DFT results

With rev-vdW-DF2, we obtain for B absorbed interstitially just under the (100) surface of Ir (most stable subsurface site at depths of 2.15 to 4.3 Å, 1.7 B per nm²) (remark: this method missed its lab check on pure metals; the real surface reconstructs, unlike this one) a B absorption energy E_abs referenced to gas-phase BH3 − 3/2 H2 (negative values are exothermic) of -0.41 eV and an energy relative to the adsorbed state B* of 2.05 eV.
Calculations on interstitial F beneath the Si-terminated (10-11) surface of hexagonal MoSi2 (1.4 F nm⁻², minimum-energy subsurface site no deeper than 2.15 Å) with rev-vdW-DF2 (remark: this method missed its lab check on pure metals) yield a reaction energy for HF(g) → F(absorbed) + ½ H2(g) (negative if exothermic) of 3.21 eV and an energy relative to the adsorbed state F* of 4.44 eV.
Calculations on N incorporated interstitially just under the mixed Al–Ru termination of RuAl(110) (most stable subsurface site at depths of 2.15 to 4.3 Å, 1.3 N per nm²) with r2SCAN+rVV10 on rescaled rev-vdW-DF2 geometries (remark: the same calculation in rev-vdW-DF2 missed its lab check on pure metals; the slab may have a lower magnetic state) yield a N absorption energy E_abs referenced to gas-phase NH3 − 3/2 H2 (negative values are exothermic) of 1.28 eV and an energy relative to the adsorbed state N* of 1.29 eV.
With RPBE on rescaled rev-vdW-DF2 geometries, we obtain for C in a subsurface interstitial site of stepped Ru(10-15) (1.0 C nm⁻², minimum-energy subsurface site no deeper than 2.15 Å) (remark: the same calculation in rev-vdW-DF2 missed its lab check on pure metals) an absorption energy (C referenced to gas-phase CH4 − 2 H2, negative = exothermic) of 2.15 eV and an energy relative to the adsorbed state C* of 0.77 eV.
With RPBE on rescaled rev-vdW-DF2 geometries, we obtain for subsurface nitrogen occupying an interstitial position in Al-terminated Al3Ta(110) (most stable subsurface site at depths of 2.15 to 5 Å, 1.4 N per nm²) (remark: the same calculation in rev-vdW-DF2 missed its lab check on pure metals) a N absorption energy E_abs referenced to gas-phase NH3 − 3/2 H2 (negative values are exothermic) of 1.72 eV and an energy relative to the adsorbed state N* of 1.36 eV.
With RPBE on rescaled rev-vdW-DF2 geometries, we obtain for subsurface interstitial S under the Sc-terminated ScSi(010) surface (axes c < a < b, 1.7 S atoms/nm², most stable site 2.15 to 4.3 Å deep) (remark: the same calculation in rev-vdW-DF2 missed its lab check on pure metals; metastable, as a structure with a displaced host atom lies over 1 eV lower) a ΔE_abs of S vs. gas-phase H2S − H2 (negative = exothermic) of 0.90 eV and an energy relative to the adsorbed state S* of 2.68 eV.
With RPBE on rescaled rev-vdW-DF2 geometries, we obtain for subsurface nitrogen occupying an interstitial position in Al-terminated NiAl(100) (1.5 N nm⁻², minimum-energy subsurface site no deeper than 2.15 Å) (remark: the same calculation in rev-vdW-DF2 missed its lab check on pure metals; the clean slab may be magnetic) a N absorption energy E_abs referenced to gas-phase NH3 − 3/2 H2 (negative values are exothermic) of 1.98 eV.
With RPBE on rescaled rev-vdW-DF2 geometries, we obtain for S absorbed interstitially just under the (100) surface of Mo (most stable subsurface site at depths of 2.15 to 4.3 Å, 1.3 S per nm²) (remark: the same calculation in rev-vdW-DF2 missed its lab check on pure metals) a ΔE_abs of S vs. gas-phase H2S − H2 (negative = exothermic) of 3.76 eV and an energy relative to the adsorbed state S* of 6.64 eV.